SiO₂(101) (α-cristobalite, single SiOH: 4.9 nm⁻²), C atom (bonded to 3 H and C; one of 5 alike) of intact adsorbed Ta(OEt)5, coverage 0.61 per nm² by PBEsol ΔSCF on r²SCAN+rVV10 geometries (remark: not checked against measurements) => core-level C 1s binding-energy shift (relative to C bonded to 3 H and C in gaseous Ta(OEt)5) -0.34 eV
amorphous Al2O3 with 7.2 OH per nm², reaction [C8H17S]* + MoO2Cl2 → Cl* + [C8H17S]MoO2Cl at a full inhibitor layer of 1-octanethiol (bound by OctSH + OH* → C8H17S* + H2O; 4.5 per nm²), 1.11 nm² cell, gas at 10 Pa by transition-state theory on optB88-vdW//r²SCAN+rVV10 (remark: not checked against measurements; one patch of a glass that a learned potential made; the slab has a lower form; with estimated vibrations) => Arrhenius activation energy of desorption of the gaseous product (400 °C) 1.44 eV, log10 of the rate constant of desorption of the gaseous product in s⁻¹ (400 °C) 8.6
aqueous [Co(NCS)(H2O)5]⁺, octahedral, quartet, ligand bound by 1 N; ligand, in any protonation state: thiocyanate by ωB97M-V/SMD//B3LYP-D4 with no outer waters => intrinsic atomic orbital charge on Co 1.43 e, intrinsic atomic orbital charge on the NCS ligand -0.85 e, mean intrinsic atomic orbital charge per water ligand 0.09 e, intrinsic atomic orbital charge on the most positive H 0.434 e, spin population on Co 2.80
wurtzite GaN, interstitial boron, in the growth that favours it most, with chemical potentials relative to the elements of -1.45 eV for B by r²SCAN with HSE06 band edges (remark: a lower state may be missing; not checked against measurements) => formation energy with Fermi level at valence band top (charge +1) 3.61 eV, formation energy with Fermi level at valence band top (charge 0) 6.48 eV, formation energy with Fermi level at valence band top (charge -1) 9.60 eV
cubic AlRu [Pm3̄m], randomly placed Mo atoms on Al sites, 6.1 per 100 lattice sites, or 12% of the Al sites, atoms at rest, averaged over directions by r²SCAN + Kubo-Greenwood on PBEsol geometries (remark: not checked against measurements) => residual resistivity 35.5 μΩ cm, residual resistivity per defect concentration 5.8 μΩ cm per % of sites
Ta(NtBu)(NEt2)3 adsorbed on Si(100)-(2×1), with one OH and one H on each dimer, and every OH on the same side of the row, coverage 0.42 per nm², reacted: TaC16H40N4 (with H from the surface, on O) by RPBE-D3//r²SCAN+rVV10 (remark: not checked against measurements; other products may be lower) => reactive adsorption energy from the gas (negative if exothermic) -1.82 eV
tetragonal P42/nmc Hf₀.₇₅Zr₀.₂₅O₂ with La substituting 12.5% of the cation sites and charge-compensating vacancies on 3.12% of the O sites, stress-free, one quasi-random Hf21Zr7La4O62 cell by DFT-PBEsol (remark: not checked against measurements; the tetragonal cell is distorted, and is tetragonal only on average; nearer to cubic than to tetragonal) => mean optical permittivity 5.20
vacancy-compensated Al-doped Pca2₁ HfO₂, Al on 12.5% of cation sites and vacancies on 3.12% of O sites, stress-free, one quasi-random Hf28Al4O62 cell, single domain, axis 1 the long one and 3 along the polarization as counted from fluorite by hybrid DFT (HSE06) (remark: not checked against measurements; a more distorted form of the stress-free polar phase is lower) => piezoelectric constant d33,f of a clamped film (along c) -6.95 pm/V
a parallel bilayer of BN sliding from Ab Bc to Ab Ca stacking, at -1% biaxial strain, sites lettered from the bottom, anions in capitals by rev-vdW-DF2 (remark: the same calculation in r2SCAN+rVV10 missed its lab check; sensitive to the choice of valence shells) => width of a shear domain wall (Frenkel-Kontorova model) 7.07 nm
polar orthorhombic (Pca21) Hf0.5Zr0.5O2 with La on 6.25% of the cation sites, Ga on 6.25% of the cation sites and compensating vacancies on 3.12% of the O sites, stress-free, one quasi-random Hf14Zr14La2Ga2O62 cell by DFT-PBEsol (remark: not checked against measurements) => lattice constant a 5.253 Å, lattice constant b 5.037 Å, lattice constant c 5.105 Å
cubic Y₂O₃, zinc-on-yttrium substitution, on the 24d site with 6 O neighbours at a mean 2.28 Å by DD-RSH-CAM (remark: this charge state isn't settled) => distance from the Zn atom to its nearest neighbour, O (charge +3) 1.96 Å, displacement of the Zn atom from the lattice site (charge +3) 0.65 Å
Ir [Fm-3m], free-standing 0.77 nm thick (100) film, 4 atomic layers by DFT (r2SCAN) => density of states at the Fermi level 1.46 states/(eV atom)